DFT results

HSE06 on r2SCAN geometries predicts that an In atom (bonded to 5 O; 3.20 Å from the defect) at an O vacancy (charge 0; the missing O was bonded to 3 In and 1 Zn; nearest metals In at 1.9 Å, Zn at 1.9 Å, In at 2.1 Å, In at 3.2 Å and Zn at 3.5 Å) in amorphous oxide with a metal composition of In:Ga:Zn = 3:2:1 (remark: such values missed their lab check, which had only other elements; a learned potential made the glass; it may ionize in a larger cell) has an indium-115 quadrupolar coupling C_Q of 340 MHz.
LAK on r2SCAN geometries predicts that an In atom (bonded to 6 O at 2.02 to 2.55 Å) in amorphous oxide with a metal composition of In:Ga:Zn = 5:1:3 (undefected host, quenched structure no. 5) (remark: such values missed their lab check, which had only other elements; a learned potential made the glass) has an indium-115 quadrupolar coupling C_Q of -198 MHz.
HSE06 on r2SCAN geometries predicts that an In atom (neighbours O at 2.05, 2.07, 2.09, 2.18 and 2.24 Å; nearest metal Zn at 2.90 Å; 2.28 Å from the defect) at an O vacancy (charge +2; the missing O was bonded to 4 In; nearest metals In at 2.1 Å, In at 2.3 Å, In at 2.5 Å, In at 2.6 Å and In at 3.3 Å) in amorphous In-Zn mixed oxide with a molar In-to-Zn ratio of 2:1 (remark: such values missed their lab check, which had only other elements; a learned potential made the glass) has an indium-115 quadrupolar coupling C_Q of -234 MHz and an asymmetry η_Q of the quadrupole coupling tensor of 0.13.
r2SCAN with semicore states predicts that an In atom (bonded to 6 O at 2.16 to 2.24 Å) in amorphous In-Zn mixed oxide with a molar In-to-Zn ratio of 5:1 (undefected host, quenched structure no. 7) (remark: such values missed their lab check, which had only other elements; a learned potential made the glass) has an indium-115 quadrupolar coupling C_Q of -152 MHz.
HSE06 on r2SCAN geometries gives an In atom (bonded to 6 O; 2.71 Å from the defect) at an O vacancy holding two H (charge +2; as one H on metal and a hydroxyl; the missing O was bonded to 4 In; nearest metals In at 2.1 Å, In at 2.5 Å, In at 2.6 Å, In at 3.1 Å and In at 3.7 Å) in amorphous In-Ga-Zn oxide (In:Ga:Zn = 3:1:1) (remark: such values missed their lab check, which had only other elements; a learned potential made the glass; the sign means little, as η is near 1) an indium-115 quadrupolar coupling C_Q of 228 MHz.
r2SCAN predicts that an In atom (bonded to 5 O; 2.82 Å from the defect) at interstitial H (charge -1; as a hydroxyl; nearest metals Ga at 2.4 Å, Zn at 2.5 Å, Ga at 2.8 Å, In at 2.8 Å and Zn at 3.0 Å) in amorphous In-Ga-Zn oxide (In:Ga:Zn = 1:4:1) (remark: such values missed their lab check, which had only other elements; a learned potential made the glass; metals trap two of the electrons, and in HSE06 such forms are almost never as stable as charge +1) has an indium-115 quadrupolar coupling C_Q of -141 MHz and an asymmetry η_Q of the quadrupole coupling tensor of 0.84.
HSE06 on r2SCAN geometries gives an In atom (bonded to 5 O and 1 H; to 6 O without the defect; 1.97 Å from the defect) at an O vacancy holding two H (charge +2; as one H on metal and a hydroxyl; the missing O was bonded to 4 In; nearest metals In at 2.1 Å, In at 2.2 Å, In at 2.5 Å, In at 2.6 Å and Ga at 3.6 Å) in amorphous In-Ga oxide (In:Ga = 2:1) (remark: such values missed their lab check, which had only other elements; a learned potential made the glass) an indium-115 quadrupolar coupling C_Q of 88 MHz.
LAK on r2SCAN geometries gives an In atom (bonded to 6 O at 2.12 to 2.31 Å) in amorphous oxide with a metal composition of In:Ga:Zn = 2:1:3 (undefected host, quenched structure no. 4) (remark: such values missed their lab check, which had only other elements; a learned potential made the glass; the sign means little, as η is near 1) an indium-115 quadrupolar coupling C_Q of 165 MHz.
HSE06 on r2SCAN geometries predicts that an In atom (neighbours O at 2.12, 2.13, 2.14, 2.18 and 2.22 Å; nearest metal Ga at 3.15 Å; 2.54 Å from the defect) at interstitial H (charge +1; as a hydroxyl; nearest metals In at 2.5 Å, Zn at 2.5 Å, In at 2.6 Å, In at 2.8 Å and In at 3.0 Å) in amorphous oxide with a metal composition of In:Ga:Zn = 4:1:1 (remark: such values missed their lab check, which had only other elements; a learned potential made the glass) has an indium-115 quadrupolar coupling C_Q of 253 MHz and an asymmetry η_Q of the quadrupole coupling tensor of 0.36.
r2SCAN gives an In atom (bonded to 6 O; 2.54 Å from the defect) at interstitial H (charge +1; as a hydroxyl; nearest metals In at 2.5 Å, In at 2.6 Å, In at 2.7 Å, In at 2.8 Å and In at 2.9 Å) in amorphous In2O3 (remark: such values missed their lab check, which had only other elements; a learned potential made the glass) an indium-115 quadrupolar coupling C_Q of 154 MHz and an asymmetry η_Q of the quadrupole coupling tensor of 0.41.
HSE06 on r2SCAN geometries gives an In atom (bonded to 6 O; 3.99 Å from the defect) at an O vacancy holding one H (charge +1; as H on metal; the missing O was bonded to 1 In and 2 Ga; nearest metals Ga at 1.6 Å, Ga at 2.0 Å, In at 2.5 Å, Ga at 3.3 Å and Ga at 3.6 Å) in amorphous In-Ga oxide (In:Ga = 1:5) (remark: such values missed their lab check, which had only other elements; a learned potential made the glass; the sign means little, as η is near 1) an indium-115 quadrupolar coupling C_Q of 196 MHz.
HSE06 on r2SCAN geometries gives an In atom (bonded to 5 O and 1 H; to 6 O without the defect; 1.95 Å from the defect) at interstitial H (charge -1; as H on metal; nearest metals Zn at 1.7 Å, In at 2.0 Å, Zn at 2.7 Å, In at 2.8 Å and Zn at 2.9 Å) in amorphous In-Zn oxide (In:Zn = 1:2) (remark: such values missed their lab check, which had only other elements; a learned potential made the glass; usually not the lowest form at this charge; includes a lasting rearrangement of the glass) an indium-115 quadrupolar coupling C_Q of 109 MHz.
LAK on r2SCAN geometries gives an In atom (bonded to 6 O; to 5 O without the defect; 2.75 Å from the defect) at interstitial H (charge -1; as a hydroxyl; nearest metals Zn at 2.4 Å, Zn at 2.7 Å, Zn at 2.7 Å, In at 2.8 Å and In at 2.9 Å) in amorphous In-Zn mixed oxide with a molar In-to-Zn ratio of 1:3 (remark: such values missed their lab check, which had only other elements; a learned potential made the glass; it may ionize in a larger cell; metals trap two of the electrons, and in HSE06 such forms are almost never as stable as charge +1; includes a lasting rearrangement of the glass) an indium-115 quadrupolar coupling C_Q of 95 MHz.
HSE06 on r2SCAN geometries predicts that an In atom (bonded to 6 O; 3.75 Å from the defect) at an O vacancy (charge +2; the missing O was bonded to 2 In and 1 Ga; nearest metals Ga at 2.0 Å, In at 2.2 Å, In at 2.5 Å, Ga at 3.3 Å and Zn at 3.6 Å) in amorphous oxide with a metal composition of In:Ga:Zn = 2:1:2 (remark: such values missed their lab check, which had only other elements; a learned potential made the glass; includes a lasting rearrangement of the glass) has an indium-115 quadrupolar coupling C_Q of 97 MHz.
r2SCAN gives an In atom (bonded to 4 O and 1 H; to 4 O without the defect; 2.40 Å from the defect) at an O vacancy holding one H (charge +1; as H on metal; the missing O was bonded to 3 In; nearest metals In at 2.0 Å, In at 2.1 Å, In at 2.4 Å, Ga at 3.1 Å and Zn at 3.3 Å) in amorphous In-Ga-Zn oxide (In:Ga:Zn = 2:3:1) (remark: such values missed their lab check, which had only other elements; a learned potential made the glass) an indium-115 quadrupolar coupling C_Q of 412 MHz and an asymmetry η_Q of the quadrupole coupling tensor of 0.36.
r2SCAN gives an In atom (bonded to 5 O and 1 H; to 6 O without the defect; 2.07 Å from the defect) at an O vacancy holding two H (charge 0; as two H on metals; the missing O was bonded to 2 In, 1 Ga and 1 Zn; nearest metals In at 2.0 Å, Ga at 2.3 Å, Zn at 2.6 Å, In at 2.6 Å and Zn at 3.5 Å) in InGaZnO₄ (amorphous, low density, 4.75 g/cm³) (remark: such values missed their lab check, which had only other elements; a learned potential made the glass; includes a lasting rearrangement of the glass) an indium-115 quadrupolar coupling C_Q of 183 MHz and an asymmetry η_Q of the quadrupole coupling tensor of 0.09.
HSE06 on r2SCAN geometries gives an In atom (bonded to 6 O; 3.39 Å from the defect) at an O vacancy holding two H (charge 0; as two H on metals; the missing O was bonded to 3 In and 1 Ga; nearest metals Ga at 2.1 Å, In at 2.2 Å, In at 2.2 Å, In at 2.3 Å and In at 3.6 Å) in amorphous In-Ga mixed oxide with a molar In-to-Ga ratio of 3:1 (remark: such values missed their lab check, which had only other elements; a learned potential made the glass) an indium-115 quadrupolar coupling C_Q of 254 MHz.
r2SCAN gives an In atom (bonded to 6 O; 3.72 Å from the defect) at an O vacancy with one H 2.6 Å away (charge -1; as H on metal; the missing O was bonded to 3 In; the metals nearest to the vacant site are In at 1.9 Å, In at 2.2 Å, In at 2.3 Å, In at 2.9 Å and Zn at 3.2 Å) in amorphous oxide with a metal composition of In:Ga:Zn = 10:1:1 (remark: such values missed their lab check, which had only other elements; a learned potential made the glass; it may ionize in a larger cell; metals trap two of the electrons, and in HSE06 such forms are almost never as stable as charge +1) an indium-115 quadrupolar coupling C_Q of 243 MHz and an asymmetry η_Q of the quadrupole coupling tensor of 0.83.
r2SCAN predicts that an In atom (bonded to 7 O; 3.02 Å from the defect) at interstitial H (charge -1; as a hydroxyl; nearest metals Ga at 2.3 Å, Ga at 2.5 Å, In at 2.5 Å, Ga at 2.9 Å and In at 3.0 Å) in amorphous In-Ga oxide (In:Ga = 1:2) (remark: such values missed their lab check, which had only other elements; a learned potential made the glass; metals trap two of the electrons, and in HSE06 such forms are almost never as stable as charge +1; includes a lasting rearrangement of the glass) has an indium-115 quadrupolar coupling C_Q of 243 MHz and an asymmetry η_Q of the quadrupole coupling tensor of 0.34.
r2SCAN with semicore states gives an In atom (bonded to 6 O at 2.12 to 2.30 Å) in amorphous In-Zn mixed oxide with a molar In-to-Zn ratio of 1:1 (undefected host, quenched structure no. 6) (remark: such values missed their lab check, which had only other elements; a learned potential made the glass) an indium-115 quadrupolar coupling C_Q of -177 MHz.
HSE06 on r2SCAN geometries predicts that an In atom (bonded to 6 O; 3.61 Å from the defect) at an O vacancy holding one H (charge -1; as H on metal; the missing O was bonded to 1 In and 2 Zn; nearest metals Zn at 1.9 Å, Zn at 2.0 Å, In at 2.4 Å, In at 2.7 Å and Zn at 2.8 Å) in amorphous In-Ga-Zn oxide (In:Ga:Zn = 5:1:6) (remark: such values missed their lab check, which had only other elements; a learned potential made the glass; metals trap two of the electrons, and in HSE06 such forms are almost never as stable as charge +1) has an indium-115 quadrupolar coupling C_Q of -91 MHz.